When CO2 (space group Fm-3m) is calculated with r2SCAN (remark: doubtful: it includes the strain energy of another functional's geometry), the relative energy vs. the P42/mnm polymorph is 3885 meV/atom.